According to DFT (r2SCAN), a Zn atom (bonded to 4 O; 3.51 Å from the defect) at an O vacancy holding one H (charge -1; as H on metal; the missing O was bonded to 1 Ga and 3 Zn; nearest metals Ga at 1.7 Å, Zn at 1.8 Å, Zn at 2.3 Å, Zn at 2.6 Å and Zn at 3.1 Å) in amorphous Ga-Zn oxide (Ga:Zn = 1:5) (remark: not checked against measurements; a learned potential made the glass; it may ionize in a larger cell; metals trap two of the electrons, and in HSE06 such forms are almost never as stable as charge +1; without the cell's charged background, about 0.2 eV higher per unit of positive charge; with the core hole its sign may differ) has an initial-state Zn 1s binding energy relative to the average for zinc in the defect-free film of -0.23 eV and an initial-state ΔBE(Zn 1s) vs. the same atom without the defect of -0.26 eV. At the DFT (r2SCAN) level, a Zn atom (neighbours O at 1.93, 2.01 and 2.09 Å; H at 1.63 Å; nearest metal In at 3.14 Å; 1.63 Å from the defect) at an O vacancy holding one H (charge -1; as H on metal; the missing O was bonded to 4 Zn; nearest metals Zn at 1.6 Å, Zn at 1.8 Å, Zn at 1.8 Å, Zn at 2.3 Å and Zn at 3.1 Å) in amorphous 1:3:6 indium-gallium-zinc oxide (remark: not checked against measurements; a learned potential made the glass; metals trap two of the electrons, and in HSE06 such forms are almost never as stable as charge +1; without the cell's charged background, about 0.2 eV higher per unit of positive charge; with the core hole its sign may differ) shows an initial-state Zn 1s binding energy relative to the average for zinc in the defect-free film of 0.26 eV and an initial-state ΔBE(Zn 1s) vs. the same atom without the defect of -0.01 eV. At the DFT (r2SCAN) level, a Zn atom (bonded to 5 O; 3.80 Å from the defect) at an O vacancy (charge +2; the missing O was bonded to 2 In and 2 Zn; nearest metals In at 2.2 Å, Zn at 2.2 Å, In at 2.3 Å, Zn at 2.8 Å and Zn at 3.4 Å) in non-crystalline In-Zn oxide of metal composition In:Zn = 1:2 (remark: not checked against measurements; a learned potential made the glass; without the cell's charged background, about 0.2 eV higher per unit of positive charge; with the core hole its sign may differ) shows an initial-state Zn 1s binding energy relative to the average for zinc in the defect-free film of -0.13 eV and an initial-state ΔBE(Zn 1s) vs. the same atom without the defect of 0.10 eV. According to DFT (r2SCAN), a Zn atom (bonded to 4 O; 2.76 Å from the defect) at interstitial H (charge +1; as a hydroxyl; nearest metals Zn at 2.3 Å, Zn at 2.4 Å, Zn at 2.8 Å, Zn at 2.8 Å and Zn at 2.8 Å) in non-crystalline In-Zn oxide of metal composition In:Zn = 1:5 (remark: not checked against measurements; a learned potential made the glass; without the cell's charged background, about 0.2 eV higher per unit of positive charge; with the core hole its sign may differ) has an initial-state Zn 1s binding energy relative to the average for zinc in the defect-free film of 0.01 eV and an initial-state ΔBE(Zn 1s) vs. the same atom without the defect of 0.18 eV. At the DFT (r2SCAN) level, a Zn atom (bonded to 5 O; 3.90 Å from the defect) at an O vacancy (charge 0; the missing O was bonded to 3 In and 1 Ga; nearest metals In at 1.5 Å, Ga at 1.8 Å, In at 2.3 Å, In at 2.4 Å and Zn at 3.0 Å) in amorphous In-Ga-Zn oxide (In:Ga:Zn = 3:1:2) (remark: not checked against measurements; a learned potential made the glass; it may ionize in a larger cell; with the core hole its sign may differ) shows an initial-state Zn 1s binding energy relative to the average for zinc in the defect-free film of -0.11 eV and an initial-state ΔBE(Zn 1s) vs. the same atom without the defect of 0.03 eV. According to DFT (r2SCAN), a Zn atom (with a share of the trapped electrons; neighbours O at 1.98, 2.05 and 2.10 Å; nearest metal Zn at 2.45 Å; 4.29 Å from the defect) at interstitial H (charge -1; as a hydroxyl; nearest metals Zn at 2.4 Å, Zn at 2.4 Å, Zn at 2.7 Å, Zn at 2.8 Å and Zn at 2.9 Å) in non-crystalline In-Zn oxide of metal composition In:Zn = 1:3 (remark: not checked against measurements; a learned potential made the glass; it may ionize in a larger cell; metals trap two of the electrons, and in HSE06 such forms are almost never as stable as charge +1; includes a lasting rearrangement of the glass; without the cell's charged background, about 0.2 eV higher per unit of positive charge; with the core hole its sign may differ) has an initial-state Zn 1s binding energy relative to the average for zinc in the defect-free film of 0.88 eV and an initial-state ΔBE(Zn 1s) vs. the same atom without the defect of 0.35 eV. According to DFT (r2SCAN), a Zn atom (neighbours O at 1.91, 1.96, 2.03 and 2.05 Å; nearest metal Zn at 2.80 Å) in non-crystalline Ga-Zn oxide of metal composition Ga:Zn = 1:1 (defect-free, melt-quenched sample 7) (remark: not checked against measurements; a learned potential made the glass) has an initial-state Zn 1s binding energy relative to the average for zinc in the defect-free film of -0.02 eV. According to DFT (r2SCAN), a Zn atom (bonded to 4 O; 3.96 Å from the defect) at an O vacancy with one H 2.2 Å away (charge -1; as H on metal; the missing O was bonded to 1 Ga and 2 Zn; the metals nearest to the vacant site are Zn at 1.6 Å, Ga at 1.7 Å, Zn at 1.7 Å, Zn at 2.7 Å and Zn at 3.3 Å) in amorphous InGaZnO4 (remark: not checked against measurements; a learned potential made the glass; it may ionize in a larger cell; metals trap two of the electrons, and in HSE06 such forms are almost never as stable as charge +1; without the cell's charged background, about 0.2 eV higher per unit of positive charge; with the core hole its sign may differ) has an initial-state Zn 1s binding energy relative to the average for zinc in the defect-free film of -0.48 eV and an initial-state ΔBE(Zn 1s) vs. the same atom without the defect of -0.12 eV. At the DFT (r2SCAN) level, a Zn atom (bonded to 4 O; 2.44 Å from the defect) at interstitial H (charge -1; as a hydroxyl; nearest metals Zn at 2.4 Å, Ga at 2.6 Å, Zn at 2.6 Å, Ga at 2.6 Å and Zn at 3.0 Å) in non-crystalline Ga-Zn oxide of metal composition Ga:Zn = 1:2 (remark: not checked against measurements; a learned potential made the glass; metals trap two of the electrons, and in HSE06 such forms are almost never as stable as charge +1; without the cell's charged background, about 0.2 eV higher per unit of positive charge; with the core hole its sign may differ) shows an initial-state Zn 1s binding energy relative to the average for zinc in the defect-free film of -0.41 eV and an initial-state ΔBE(Zn 1s) vs. the same atom without the defect of -0.65 eV. At the DFT (r2SCAN) level, a Zn atom (bonded to 4 O; 3.80 Å from the defect) at an O vacancy (charge 0; the missing O was bonded to 3 In; nearest metals In at 1.9 Å, In at 2.0 Å, In at 2.6 Å, Ga at 2.7 Å and Ga at 3.2 Å) in amorphous 2:1:3 indium-gallium-zinc oxide (remark: not checked against measurements; a learned potential made the glass; with the core hole its sign may differ) shows an initial-state Zn 1s binding energy relative to the average for zinc in the defect-free film of 0.01 eV and an initial-state ΔBE(Zn 1s) vs. the same atom without the defect of 0.00 eV. According to DFT (r2SCAN), a Zn atom (bonded to 4 O; 3.65 Å from the defect) (the lower in shift of 2 such) at an O vacancy (charge +2; the missing O was bonded to 1 In and 3 Zn; nearest metals Zn at 1.9 Å, Zn at 2.3 Å, Zn at 2.4 Å, In at 2.5 Å and In at 3.3 Å) in non-crystalline In-Zn oxide of metal composition In:Zn = 2:1 (remark: not checked against measurements; a learned potential made the glass; without the cell's charged background, about 0.2 eV higher per unit of positive charge; with the core hole its sign may differ) has an initial-state Zn 1s binding energy relative to the average for zinc in the defect-free film of 0.00 eV and an initial-state ΔBE(Zn 1s) vs. the same atom without the defect of -0.08 eV. According to DFT (r2SCAN), a Zn atom (bonded to 4 O; 2.67 Å from the defect) at an O vacancy with one H 2.1 Å away (charge -1; as H on metal; the missing O was bonded to 1 In, 1 Ga and 1 Zn; the metals nearest to the vacant site are Zn at 1.5 Å, Ga at 1.6 Å, In at 2.4 Å, Ga at 3.1 Å and Zn at 3.3 Å) in amorphous 1:3:2 indium-gallium-zinc oxide (remark: not checked against measurements; a learned potential made the glass; the structure isn't a minimum in HSE06; metals trap two of the electrons, and in HSE06 such forms are almost never as stable as charge +1; without the cell's charged background, about 0.2 eV higher per unit of positive charge; with the core hole its sign may differ) has an initial-state Zn 1s binding energy relative to the average for zinc in the defect-free film of 0.16 eV and an initial-state ΔBE(Zn 1s) vs. the same atom without the defect of 0.12 eV. According to DFT (r2SCAN), a Zn atom (bonded to 4 O; 3.31 Å from the defect) at an O vacancy with one H 2.1 Å away (charge -1; as H on metal; the missing O was bonded to 1 Ga and 3 Zn; the metals nearest to the vacant site are Ga at 1.5 Å, Zn at 1.7 Å, Zn at 1.8 Å, Zn at 2.0 Å and Zn at 3.3 Å) in amorphous In-Ga-Zn oxide (In:Ga:Zn = 1:1:2) (remark: not checked against measurements; a learned potential made the glass; it may ionize in a larger cell; metals trap two of the electrons, and in HSE06 such forms are almost never as stable as charge +1; without the cell's charged background, about 0.2 eV higher per unit of positive charge; with the core hole its sign may differ) has an initial-state Zn 1s binding energy relative to the average for zinc in the defect-free film of 0.09 eV and an initial-state ΔBE(Zn 1s) vs. the same atom without the defect of -0.05 eV. At the DFT (r2SCAN) level, a Zn atom (bonded to 4 O; 3.89 Å from the defect) at an O vacancy with one H 2.9 Å away (charge -1; as H on metal; the missing O was bonded to 4 Zn; the metals nearest to the vacant site are Zn at 1.1 Å, Zn at 1.6 Å, Zn at 2.2 Å, Zn at 3.2 Å and Zn at 3.3 Å) in amorphous 1:1:4 indium-gallium-zinc oxide (remark: not checked against measurements; a learned potential made the glass; metals trap two of the electrons, and in HSE06 such forms are almost never as stable as charge +1; includes a lasting rearrangement of the glass; without the cell's charged background, about 0.2 eV higher per unit of positive charge; with the core hole its sign may differ) shows an initial-state Zn 1s binding energy relative to the average for zinc in the defect-free film of -0.08 eV and an initial-state ΔBE(Zn 1s) vs. the same atom without the defect of 0.04 eV. According to DFT (r2SCAN), a Zn atom (bonded to 4 O; to 5 O without the defect; 3.22 Å from the defect) at an O vacancy holding two H (charge +2; as one H on metal and a hydroxyl; the missing O was bonded to 1 In and 2 Zn; nearest metals Zn at 1.9 Å, Zn at 2.0 Å, In at 2.2 Å, Zn at 2.7 Å and Zn at 3.1 Å) in amorphous 5:1:6 indium-gallium-zinc oxide (remark: not checked against measurements; a learned potential made the glass; without the cell's charged background, about 0.2 eV higher per unit of positive charge; with the core hole its sign may differ) has an initial-state Zn 1s binding energy relative to the average for zinc in the defect-free film of -0.03 eV and an initial-state ΔBE(Zn 1s) vs. the same atom without the defect of -0.02 eV. At the DFT (r2SCAN) level, a Zn atom (bonded to 4 O and 1 H; to 4 O without the defect; 1.74 Å from the defect) at an O vacancy holding one H (charge -1; as H on metal; the missing O was bonded to 1 In and 2 Zn; nearest metals Zn at 1.7 Å, Zn at 1.9 Å, In at 2.1 Å, Zn at 3.3 Å and Zn at 3.5 Å) in non-crystalline In-Zn oxide of metal composition In:Zn = 1:1 (remark: not checked against measurements; a learned potential made the glass; it may ionize in a larger cell; metals trap two of the electrons, and in HSE06 such forms are almost never as stable as charge +1; without the cell's charged background, about 0.2 eV higher per unit of positive charge; with the core hole its sign may differ) shows an initial-state Zn 1s binding energy relative to the average for zinc in the defect-free film of 0.58 eV and an initial-state ΔBE(Zn 1s) vs. the same atom without the defect of 0.48 eV. According to DFT (r2SCAN), a Zn atom (bonded to 4 O; 3.99 Å from the defect) at interstitial H (charge -1; as H on metal; nearest metals Zn at 1.6 Å, Ga at 1.8 Å, In at 3.1 Å, In at 3.3 Å and In at 3.3 Å) in amorphous In-Ga-Zn oxide (In:Ga:Zn = 3:1:1) (remark: not checked against measurements; a learned potential made the glass; usually not the lowest form at this charge; without the cell's charged background, about 0.2 eV higher per unit of positive charge; with the core hole its sign may differ) has an initial-state Zn 1s binding energy relative to the average for zinc in the defect-free film of 0.44 eV and an initial-state ΔBE(Zn 1s) vs. the same atom without the defect of -0.09 eV. According to DFT (r2SCAN), a Zn atom (bonded to 4 O; 3.46 Å from the defect) at an O vacancy (charge 0; the missing O was bonded to 3 Ga; nearest metals Ga at 1.5 Å, Ga at 1.6 Å, Ga at 2.6 Å, Ga at 3.5 Å and Zn at 3.5 Å) in amorphous 1:4:1 indium-gallium-zinc oxide (remark: not checked against measurements; a learned potential made the glass; with the core hole its sign may differ) has an initial-state Zn 1s binding energy relative to the average for zinc in the defect-free film of 0.78 eV and an initial-state ΔBE(Zn 1s) vs. the same atom without the defect of 0.07 eV. At the DFT (r2SCAN) level, a Zn atom (bonded to 3 O and 1 H; to 4 O without the defect; 1.62 Å from the defect) at an O vacancy holding one H (charge +1; as H on metal; the missing O was bonded to 1 In, 1 Ga and 2 Zn; nearest metals Ga at 1.9 Å, Zn at 2.3 Å, In at 2.5 Å, Zn at 2.6 Å and Ga at 3.2 Å) in amorphous 3:2:1 indium-gallium-zinc oxide (remark: not checked against measurements; a learned potential made the glass; includes a lasting rearrangement of the glass; without the cell's charged background, about 0.2 eV higher per unit of positive charge; with the core hole its sign may differ) shows an initial-state Zn 1s binding energy relative to the average for zinc in the defect-free film of 1.07 eV and an initial-state ΔBE(Zn 1s) vs. the same atom without the defect of 0.70 eV. According to DFT (r2SCAN), a Zn atom (bonded to 4 O; 2.93 Å from the defect) at an O vacancy (charge +2; the missing O was bonded to 3 Ga; nearest metals Ga at 2.1 Å, Ga at 2.1 Å, Ga at 2.6 Å, Ga at 2.8 Å and Zn at 2.9 Å) in non-crystalline Ga-Zn oxide of metal composition Ga:Zn = 2:1 (remark: not checked against measurements; a learned potential made the glass; without the cell's charged background, about 0.2 eV higher per unit of positive charge; with the core hole its sign may differ) has an initial-state Zn 1s binding energy relative to the average for zinc in the defect-free film of -0.54 eV and an initial-state ΔBE(Zn 1s) vs. the same atom without the defect of 0.05 eV. At the DFT (r2SCAN) level, a Zn atom (bonded to 5 O; to 4 O without the defect; 2.95 Å from the defect) at interstitial H (charge -1; as a hydroxyl; nearest metals Ga at 2.4 Å, Ga at 2.6 Å, Zn at 2.6 Å, Ga at 2.7 Å and Zn at 2.9 Å) in non-crystalline Ga-Zn oxide of metal composition Ga:Zn = 5:1 (remark: not checked against measurements; a learned potential made the glass; metals trap two of the electrons; includes a lasting rearrangement of the glass; without the cell's charged background, about 0.2 eV higher per unit of positive charge; with the core hole its sign may differ) shows an initial-state Zn 1s binding energy relative to the average for zinc in the defect-free film of -0.01 eV and an initial-state ΔBE(Zn 1s) vs. the same atom without the defect of 0.12 eV.